Simulation summary

compound, space group, method, result
Ba3PbFe2O9, "P-3m1, no. 164", r2SCAN+U, mean Bader basin volume (Ba) 21.0 Å³; mean Bader basin volume (Pb) 12.7 Å³; mean Bader basin volume (Fe) 7.1 Å³; mean Bader basin volume (O) 12.4 Å³
Fe3Al, "P4/mmm, no. 123", DFT-r2SCAN, plasma frequency 5.14 eV; rms Fermi velocity 5.25 ×10⁵ m/s; resistivity times mean free path 11.9 ×10⁻¹⁶ Ω m²; lowest plasma frequency 4.74 eV; highest plasma frequency 5.33 eV; resistivity times mean free path along best axis 11.1 ×10⁻¹⁶ Ω m²